Simulation summary

formula  symmetry  case  method  remark  result
Zr2MoPd  P4/mmm  on the lattice of Ta2MoPd  r2SCAN  -  lowest zone-centre optic mode frequency (negative when imaginary) 113.1 cm-1; phonon resistivity ρ_ph perpendicular to c at T = 300 K 20.92 μΩ-cm; c-axis resistivity due to electron-phonon scattering at 300 K 19.44 μΩ-cm; electron-phonon interaction constant lambda 0.486; electron mean free path at 300 K 7.915 nm
tetragonal Li2CdGeSe4  I-42m  -  PET-OMat-S (machine-learned potential)  -  lowest zone-centre optic mode frequency (negative when imaginary) -117.8 cm-1
hcp cobalt  -  sheared by +3% between the [1-100] and [0001] axes  HSE06  doubtful: it relaxed to a cell whose proportions differ from the given one's by over 8%  lowest zone-centre optic mode frequency (negative when imaginary) -425.1 cm-1
tetragonal gallium aluminum nitride GaAl2N3  P4/nmm  ε_biax = +1.2% in the (110) plane  r2SCAN  -  lowest zone-centre optic mode frequency (negative when imaginary) 146.1 cm-1; average lattice thermal conductivity at 300 K 17.58 W/m·K; κ_lat ⊥ c at 300 K 20.07 W/m·K; lattice contribution to the c-axis thermal conductivity at 300 K 12.60 W/m·K; directionally averaged lattice thermal conductivity at 300 K without isotope scattering 17.66 W/m·K
SnSTe  P-6m2  on the lattice of TiSTe  rVV10  -  lowest zone-centre optic mode frequency (negative when imaginary) 31.70 cm-1
tetragonal Hf-Ti-Rh compound Hf3TiRh2  P4mm  -  HSE06  -  lowest zone-centre optic mode frequency (negative when imaginary) 64.61 cm-1
tetragonal titanium niobium telluride Ti2NbTe2  I4/mmm  keeping the Hf2NbTe2 lattice  rVV10  -  lowest zone-centre optic mode frequency (negative when imaginary) 38.60 cm-1
InGaPSb  R3m  -  SevenNet-0 (machine-learned potential)  -  lowest zone-centre optic mode frequency (negative when imaginary) 29.14 cm-1
trigonal Ga3SbN3As  P3m1  -  PBEsol  -  lowest zone-centre optic mode frequency (negative when imaginary) 37.70 cm-1
rhombohedral niobium diselenide  R-3m  -  HSE06+D3(BJ)  -  lowest zone-centre optic mode frequency (negative when imaginary) 157.0 cm-1
tetragonal barium aluminum platinum silicide BaAl2PtSi  I4mm  -  PET-OMAD-S (machine-learned potential)  -  lowest zone-centre optic mode frequency (negative when imaginary) 99.76 cm-1
monoclinic B2BrI5  Pm  at a pressure of 2 GPa  PET-OMat-S+D3(BJ) (machine-learned potential)  -  lowest zone-centre optic mode frequency (negative when imaginary) 33.37 cm-1